Calculated properties

r²SCAN gives CrAg3Te4 (space group P-43m) a D_calc of 5.462 g/cc, an average nearest-neighbor distance of 2.667 Å, a unit-cell edge length a of 6.458 Å and an average of the 4 shortest interatomic distances from the Te site of 2.713 Å.

HSE predicts that PbGeS2 (space group R-3m) has a D_calc of 6.207 g/cc, an average nearest-neighbor distance of 2.797 Å, a unit-cell edge length a of 4.008 Å, a unit-cell edge length c of 19.84 Å and an average of the 6 shortest interatomic distances from the Ge site of 2.745 Å.

HSE gives ordered Hf0.5Ti1.5RuPtSb2 (space group C2) a D_calc of 9.930 g/cc, an average nearest-neighbor distance of 2.635 Å, a unit-cell edge length a of 13.75 Å, a lattice constant b of 6.171 Å, a unit-cell edge length c of 6.174 Å and an interaxial angle β in the conventional cell of 116.6 deg.

r²SCAN predicts that Sr2PtP (strontium platinum phosphide) (space group Amm2) has a D_calc of 6.318 g/cc, an average nearest-neighbor distance of 2.741 Å, a unit-cell edge length a of 4.412 Å, a lattice constant b of 4.574 Å, a unit-cell edge length c of 10.45 Å and an average of the 13 shortest interatomic distances from the Sr site of 3.507 Å.

r²SCAN predicts that the Ba-Pt-Zn compound BaPtZn2 (space group R-3m) has a D_calc of 8.072 g/cc, an average nearest-neighbor distance of 2.758 Å, a unit-cell edge length a of 4.402 Å, a unit-cell edge length c of 17.04 Å and an average of the 6 shortest interatomic distances from the Pt site of 2.581 Å.

r2SCAN+D3(BJ) gives selenious anhydride (SeO2) (space group Aea2) a D_calc of 3.812 g/cc, an average nearest-neighbor distance of 1.624 Å, a lattice constant b of 5.667 Å and an average of the 2 shortest interatomic distances from the Se site of 1.624 Å. In the lab, SeO2 (selenolite, P42/mbc) shows a density of 4.162 g/cm³.

r²SCAN gives Cd3SeTe2 (space group C2/c) a D_calc of 6.950 g/cc, an average nearest-neighbor distance of 2.878 Å, a unit-cell edge length a of 7.312 Å, a lattice constant b of 12.80 Å, a unit-cell edge length c of 7.290 Å and an interaxial angle β in the conventional cell of 109.9 deg.

r²SCAN predicts that Mg3BeO4 (magnesium beryllium oxide) (space group P6_3mc) has a D_calc of 2.912 g/cc, an average nearest-neighbor distance of 1.769 Å, a unit-cell edge length a of 6.275 Å, a unit-cell edge length c of 4.882 Å, an average bond length from Be to its 4 closest atoms of 1.701 Å and an average bond length from Mg to its 4 closest atoms of 1.963 Å.

r²SCAN predicts that the Ag-Pd compound Ag3Pd (space group I4/mmm) has a D_calc of 10.76 g/cc, an average nearest-neighbor distance of 2.851 Å, a unit-cell edge length a of 4.084 Å, a unit-cell edge length c of 7.959 Å and an average of the 12 shortest interatomic distances from the Pd site of 2.863 Å.

r²SCAN predicts that InGaB2N3Sb (space group Cm) has a D_calc of 4.733 g/cc, an average nearest-neighbor distance of 1.773 Å, a unit-cell edge length a of 14.51 Å, a lattice constant b of 2.684 Å, a unit-cell edge length c of 7.189 Å and an interaxial angle β in the conventional cell of 112.0 deg.

r²SCAN predicts that Cs2RbAgF4 (space group Immm) has a D_calc of 4.833 g/cc, an average nearest-neighbor distance of 2.559 Å, a unit-cell edge length a of 3.894 Å, a lattice constant b of 6.817 Å, a unit-cell edge length c of 13.85 Å and an average bond length from Cs to its 6 closest atoms of 2.938 Å.

r²SCAN predicts that the Li-Ti-Rh-Pb compound LiTiRhPb (space group F-43m) (+1% uniaxial strain along [001]) has a D_calc of 9.417 g/cc, an average nearest-neighbor distance of 2.755 Å, a shortest bond length from Ti to its first coordination sphere of 2.755 Å, a distance from titanium to the furthest atom in its first coordination sphere of 2.755 Å and a mean transverse strain ε_trans of -0.387 %.

r²SCAN predicts that ordered SnS0.2Se0.6Te0.2 (space group I4mm) has a D_calc of 5.793 g/cc, an average nearest-neighbor distance of 2.816 Å, a unit-cell edge length a of 4.291 Å, a unit-cell edge length c of 30.83 Å and an average of the 6 shortest interatomic distances from the Sn site of 3.060 Å.

r²SCAN predicts that Ca2MgNAs (space group P4/mmm) has a D_calc of 3.338 g/cc, an average nearest-neighbor distance of 2.430 Å, a unit-cell edge length a of 4.807 Å, a unit-cell edge length c of 4.164 Å and an average of the 12 shortest interatomic distances from the As site of 3.253 Å.

GGA-PBEsol predicts that Ca2LaO3 (calcium lanthanum oxide) (space group P-3m1) has a D_calc of 5.083 g/cc, an average nearest-neighbor distance of 2.417 Å, a unit-cell edge length a of 3.417 Å, a unit-cell edge length c of 8.629 Å and an average of the 6 shortest interatomic distances from the La site of 2.541 Å.

r²SCAN predicts that the Pt-Au-Bi compound Pt6AuBi (space group Fm-3m) has a D_calc of 19.67 g/cc, an average nearest-neighbor distance of 2.865 Å, a unit-cell edge length a of 8.104 Å and an average of the 12 shortest interatomic distances from the Bi site of 2.865 Å.

r²SCAN gives BaLaIr2Ge2 (barium lanthanum iridium germanide) (space group P4mm) a D_calc of 9.214 g/cc, an average nearest-neighbor distance of 2.739 Å, a unit-cell edge length a of 4.226 Å, a unit-cell edge length c of 8.134 Å and an average of the 4 shortest interatomic distances from the Ir site of 2.519 Å.

r²SCAN predicts that In3Al2NSb4 (space group R3m) has a D_calc of 5.221 g/cc, an average nearest-neighbor distance of 2.516 Å, a unit-cell edge length a of 4.325 Å, a unit-cell edge length c of 52.98 Å and an average of the 4 shortest interatomic distances from the Sb site of 2.729 Å.

HSE gives Na2LiZr3Rh3Sn3 (space group Imm2) a D_calc of 7.878 g/cc, an average nearest-neighbor distance of 2.795 Å, a unit-cell edge length a of 4.615 Å, a lattice constant b of 13.85 Å, a unit-cell edge length c of 6.541 Å and an average bond length from Li to its 8 closest atoms of 2.791 Å.

r²SCAN predicts that GePdNi2Si2 (space group P4mm) has a D_calc of 7.286 g/cc, an average nearest-neighbor distance of 2.372 Å, a unit-cell edge length a of 3.794 Å, a unit-cell edge length c of 5.583 Å and an average of the 13 shortest interatomic distances from the Ge site of 2.812 Å.

GGA-PBEsol predicts that the Ti-Pt-Pd compound Ti2PtPd3 (space group Pmm2) has a D_calc of 11.40 g/cc, an average nearest-neighbor distance of 2.691 Å, a unit-cell edge length a of 2.864 Å, a lattice constant b of 3.659 Å, a unit-cell edge length c of 8.477 Å and an average of the 12 shortest interatomic distances from the Ti site of 2.753 Å.

HSE predicts that InAl5P6 (indium aluminum phosphide) (space group R3) has a D_calc of 2.832 g/cc, an average nearest-neighbor distance of 2.381 Å, a unit-cell edge length a of 6.776 Å, a unit-cell edge length c of 19.27 Å and an average of the 4 shortest interatomic distances from the Al site of 2.377 Å.

HSE predicts that FeB2O4 (space group C2/c) (remark: not the ground state) has a D_calc of 4.151 g/cc, an average nearest-neighbor distance of 1.554 Å, a unit-cell edge length a of 9.495 Å, a lattice constant b of 5.656 Å, a unit-cell edge length c of 4.426 Å and an interaxial angle β in the conventional cell of 107.7 deg.

r²SCAN predicts that In3Ga4NAs6 (space group Cm) has a D_calc of 5.602 g/cc, an average nearest-neighbor distance of 2.358 Å, a unit-cell edge length a of 17.41 Å, a lattice constant b of 4.028 Å, a unit-cell edge length c of 9.902 Å and an interaxial angle β in the conventional cell of 111.9 deg.